| compound | space group | case | theory | remark | result |
|---|---|---|---|---|---|
| NbN | P-6m2 | Rh migration by the vacancy mechanism, on N's site, paired with a vacancy of N | r2SCAN | - | Bader charge on Rh at the saddle point -0.82 e; m_Rh at the TS 0 μ_B; relaxation volume ΔV_rel at the transition state 16.6 Å3; nearest rhodium-nitrogen distance at the transition state 2.11 Å; nearest rhodium-niobium distance at the transition state 2.31 Å |
| ordinary near-interface As–As bond in Al₂O₃/In₀.₅Ga₀.₅As(001) (As-terminated substrate) | - | 1.2 Å into the In0.5Ga0.5As from interface 2, the lower As-terminated (001) face of In0.5Ga0.5As against Al2O3, total charge 0, reaction: among the atoms of As-As + HF, a step that breaks As-H, As-As and Al-F and forms As-As, As-H, Al-O, Al-F, O-Al and Al-F | r2SCAN | one path at one site in one model; not checked against measurements | ΔE = E_final − E_initial -0.95 eV |
| cubic Y2O3 | Ia-3 | Al on Y's site next to interstitial H, charge 0, spin 1/2, on the Y site with 6 O at a mean 2.28 Å, about C1 symmetry, nucleus: H with 1 O at 1.90 Å and 4 Y at 2.27 to 2.70 Å, part of the defect and with the most spin | DD-PBE0 on HSE06 geometries | this charge is never the stable one | A_iso(¹H) 968 MHz; ¹H dipolar hyperfine coupling T (A∥ = a_iso + 2T) -2.03 MHz; net spin within the atom's Voronoi cell 0.550 electrons |
| bare Co(0001) slab | - | surface Co atom (bonded to 9 Co, and to W of the adsorbate; level with the adsorbate-free surface's top heavy atom; one of 2 alike) beside the adsorbed product of the step W(CO)5* → W(CO)4* + CO* (earlier: W(CO)6 dissociates at its bond to CO), coverage 1.19 per nm² | r2SCAN ΔSCF on r2SCAN+rVV10 geometries | its lab check passed, but had no case like this; the product may have lower forms; about the mean of a spin-split line | Co 2p3/2 core-level shift with respect to the substrate line 0.04 eV; Co 2p3/2 CLS in the initial-state approximation, relative to the substrate peak 0.02 eV; ΔBE_final(Co 2p3/2) vs. substrate peak 0.02 eV |
| Co(iPr-amd)2 adsorbed on Co/Si-terminated CoSi(100) precovered with 5.1 Cl per nm² | - | 1.56 nm² cell, iPr-amd: N,N'-diisopropylacetamidinate | RPBE//rev-vdW-DF2 | the same calculation in rev-vdW-DF2 missed its lab check on clean surfaces; includes a transfer of charge that depends on the cell, and is probably overstated; may be bound too weakly, as this method favours another spin | surface binding energy of the adsorbate, Eb (negative if bound) 0.07 eV |
| clean NiAl(110) slab | - | C atom (bonded to 2 C and O) of intact adsorbed phenol, coverage 1.08 per nm² | RPBE ΔSCF on r2SCAN+rVV10 geometries | not checked against measurements | core-level C 1s binding-energy shift (relative to C bonded to O and 2 C in gaseous phenol, after adding the adsorbate-free surface's work function) -1.04 eV |
| NH2NH adsorbed on Ru(10-15) precovered with 1.2 chd per nm² | - | 1.69 nm² cell, chd: 1,3-cyclohexadiene | RPBE//rev-vdW-DF2 | the same calculation in rev-vdW-DF2 missed its lab check on clean surfaces; the clean surface was searched harder than the layer; the clean surface's cell may differ in width | shift in adsorption energy vs. the clean surface (positive if weaker) 0.17 eV |
| clean GaAs(110) slab | - | C atom (bonded to 3 H and N; C-N 1.47 Å; one of 2 alike) of intact adsorbed Sn(NMe2)4, coverage 0.74 per nm² | r2SCAN ΔSCF on r2SCAN+rVV10 geometries | its lab check passed, but had no case like this; partly dissociated, with a bond stretched by over 18% | C 1s core ionization energy (relative to the vacuum level of the surface with no adsorbate, calibrated using one experimental peak) 290.10 eV |